Compound	Space group	System	Method	Remark	Result
tetragonal Sc2AuGa	P4/mmm, no. 123	-	DFT-r2SCAN	-	quadrupole coupling size (Au) 21.9 MHz; highest NQR line (Au) 11.0 MHz
monoclinic MnIn2Se2S2	C2, no. 5	-	r2SCAN+rVV10	-	rms displacement at 298 K (Se, a) 0.118 Å; rms displacement at 298 K (Se, b) 0.123 Å; rms displacement at 298 K (Se, c) 0.114 Å; rms displacement at 298 K (S, a) 0.113 Å; rms displacement at 298 K (S, b) 0.120 Å; rms displacement at 298 K (S, c) 0.124 Å
Ba2Nb2O7	Cmc21	interstitial Nb, in the growth that favours it most	r2SCAN with HSE06 band edges	further charges may be stable	formation energy with Fermi level at valence band top (charge +5) -15.87 eV; formation energy with Fermi level at valence band top (charge +4) -12.19 eV; formation energy with Fermi level at valence band top (charge +3) -8.47 eV
BaLa2Ir	R3m	-	DFT-r2SCAN	-	plasma frequency 1.78 eV; rms Fermi velocity 2.78 ×10⁵ m/s; resistivity times mean free path 46.5 ×10⁻¹⁶ Ω m²; lowest plasma frequency 1.16 eV; highest plasma frequency 2.02 eV; resistivity times mean free path along best axis 37.2 ×10⁻¹⁶ Ω m²
Lu on 3C-SiC(001)	-	-	DFT-r2SCAN	-	interface energy 0.67 J/m²
orthorhombic SrVO2(SeO3)F	Pbca, no. 61	vanadium-site Ni	r2SCAN with HSE06 band edges	further charges may be stable	transition level below conduction band (-2/-3) 0.41 eV
non-crystalline Ge17Sb33Te50	-	-	r2SCAN with HSE06's shift	a learned potential made the glass	refractive index at 1550 nm 5.088
CuInW2O8	C2/c	Mg on In's site	r2SCAN with HSE06 band edges	-	transition level below conduction band (0/-1) 1.59 eV